First-principles data

formula & symmetry & case & method & remark & result \\
\hline
gas-phase dissociation BMe2(NCO)⁻ → BMe2⁻ + NCO & - & - & ωB97M-V//ωB97X-D3(BJ) & not checked against measurements; the ion is at best metastable & dissociation energy at 0 K 5.51 eV \\
amorphous Si3N4 surface with 4.3 NH2 nm⁻² and 4.3 NH nm⁻² & - & reaction N-H* + Ru(EtCp)(NC4H4) → N-Ru(NC4H4)* + EtCpH (Ru(EtCp)(NC4H4) = (ethylcyclopentadienyl)(pyrrolyl)ruthenium), lateral cell area 1.16 nm², under 10 Pa of gas & transition-state theory on HSE06-D3(BJ)//r2SCAN+rVV10 & r2SCAN+rVV10 missed its lab check on sticking probabilities; its edge-sharing tetrahedra may be unusually reactive; one patch of a glass that a learned potential made; the slab has a lower form; with estimated vibrations & log10 of the rate constant of the reaction from the adsorbed state in s⁻¹ (250 °C) -8.3 \\
CHF3 on the fluorinated β-Ga2O3(010) surface carrying 2.9 terminal and 8.7 bridging F atoms per nm² & - & molecular adsorbate, areal density 0.73 nm⁻² & r2SCAN+rVV10 & the surface is metastable, as it has a lower form & net Bader charge on the adsorbate 0.01 e; vacuum level shift on adsorption -0.23 eV \\
m-zirconia & - & Ru_Zr, net spin moment: 2 μB for charge +2, 3 μB for charge +1 & DD-r2SCAN & the spin is unsure; a lower electronic state was found; the host also self-traps holes; from an extrapolated curve; such barriers missed their lab check, and real ones can be far lower & classical capture barrier from the configuration-coordinate curves (hole capture at charge +1) 0.06 eV; Marcus capture barrier (hole capture at charge +1) 0.08 eV \\
M-phase (P21/c) HfO2 (010) film with 6 layers of metal ions and vacuum on both sides & - & H2O coverage of 4 per 26 Å² on each side & r2SCAN+rVV10 & not checked against measurements & effective coordination number in cation layer 1 (counted from the surface, mean of both faces) 6.8; effective coordination number in cation layer 2 (counted from the surface, mean of both faces) 6.8; effective coordination number in cation layer 3 (counted from the surface, mean of both faces) 6.8 \\
a single Cu adatom on one layer of pseudomorphic Pt on Ir(111) & - & - & transition-state theory on r2SCAN+rVV10 & not checked against measurements; the added element's arrangement is assumed; only a scale, as the barrier is under 3 kT & rate per path of hopping in the easiest direction (400 °C) 1.2e+11 s⁻¹ \\
gas-phase reaction GeCl2(OH)2 → GeCl(OH)2 + Cl & - & - & a collision-limit estimate on CCSD(T)//PBE0-D3(BJ) & not checked against measurements & log10 of an upper bound on the high-pressure rate constant in s⁻¹ (200 °C) -26.2; log10 of an upper bound on the high-pressure rate constant in s⁻¹ (300 °C) -18.7; log10 of an upper bound on the high-pressure rate constant in s⁻¹ (400 °C) -13.4 \\
bare Mo(110) & - & reaction MoCl5 → MoCl4* + Cl* at a full inhibitor layer of ethanethiol (bound by EtSH → C2H5S* + ½ H2; 5.9 per nm²), less one molecule per cell,, 1.54 nm² cell & r2SCAN+rVV10 & not checked against measurements; the inhibitors move aside, over an unknown barrier & reaction energy (from the separated reactants to the adsorbed products) -4.09 eV \\
H_i near the pseudomorphic Si0.75Ge0.25/Si(001) interface & - & 4.1 Å from interface 1 on the Si0.75Ge0.25 side, q = +1: bonded to 1 Ge and 1 Si, q = -1: bonded to 1 Si & DFT-HSE06 & one site in one model; a metastable level; this method missed its lab check; includes rebonding & vertical level above valence band of Si0.75Ge0.25 (charge -1 to 0) 0.06 eV; relaxation energy after the vertical transition (charge -1 to 0) 0.20 eV; mass-weighted displacement ΔQ between the charge states (0/-1) 6.3 amu^½ Å \\
m-phase HfO2 (P21/c) containing aluminum at 6.25% and tantalum at 6.25% of all cations & - & εxx = εyy = 0% referred to the polar phase's (001) plane, this phase's own lowest-energy orientation, one SQS realization, Hf28Al2Ta2O64 & DFT (LDA) & not checked against measurements & shortest edge of the pseudocubic cell 4.941 Å; middle edge of the pseudocubic cell 5.178 Å; longest edge of the pseudocubic cell 5.181 Å \\
pristine Ru(0001) & - & H2O adsorbed on a full inhibitor layer of trimethoxy(propyl)silane (bound by Si(nPr)(OMe)3 → SiC6H15O3* + ½ H2; 1.9 per nm²), 1.57 nm² periodic slab model & optB88-vdW//r2SCAN+rVV10 & r2SCAN+rVV10 missed its lab check on layers' densities and losses & molecular adsorption energy (negative if bound) -0.29 eV \\
a-InZnO (In:Zn = 1:3) & - & O atom (bonded to 4 Zn; 3.35 Å from the defect) at an O vacancy holding one H (charge +1; as H on metal; the missing O was bonded to 1 In and 3 Zn; nearest metals Zn at 1.7 Å, In at 2.1 Å, Zn at 2.2 Å, Zn at 2.5 Å and Zn at 3.1 Å) & DFT-r2SCAN & such values missed their lab check; a learned potential made the glass & quadrupole coupling C_Q of ¹⁷O -2.22 MHz; field-gradient asymmetry η 0.35 \\
hydroxylated alpha-phase Al2O3 (0001) with 15.3 × 10¹⁴ bridging OH groups per cm² & - & C atom (in C8H11O2Si; bonded to 3 H and O; one of 2 alike) of the adsorbed product of the step O-H* + SiPh(OMe)3 → O-SiPh(OMe)2* + MeOH, θ = 0.73 nm⁻² & r2SCAN on r2SCAN+rVV10 geometries & the product may have lower forms & Bader charge of C (ground state) 0.52 e; Bader charge of C (with the core hole, counting its charge) -0.57 e; adsorbate's gain of Bader electrons with the core hole (which overstates the charge transfer) 0.09; range of the initial-state C 1s shifts over the like atoms (highest less lowest) 0.24 eV \\
an isolated pair of neutral As and Nb atoms & - & lowest electronic state found, relative to the separate atoms & scalar-relativistic r2SCAN & not checked against measurements & interaction energy (2.2 Å apart) -3.209 eV \\
bare RuAl(110) & - & surface Ru atom (bonded to 6 Al and 4 Ru, and to Zn of the adsorbate; 0.1 Å above the adsorbate-free surface's top heavy atom; one of 2 alike) beside intact adsorbed ZnMe2, coverage 1.00 per nm² & r2SCAN ΔSCF on r2SCAN+rVV10 geometries & its lab check passed, but had no case like this; at best metastable, as a reacted form is lower & core-level Ru 3d5/2 binding-energy shift (relative to the substrate's own line) 0.12 eV; initial-state part of the Ru 3d5/2 shift (relative to the substrate's own line) 0.22 eV; final-state (screening) part of the Ru 3d5/2 shift (relative to the substrate's own line) -0.10 eV \\
germanium & Fd-3m & As substituting for Ge at the (111) coherent twin boundary, q = +1, with respect to the same defect in the bulk & PBEsol on rescaled r2SCAN geometries (VASP) & not checked against measurements & site energy (1.2 Å from the fault's middle, in hexagonal stacking) -0.035 eV; site energy (2.1 Å from the fault's middle, in cubic stacking) -0.017 eV \\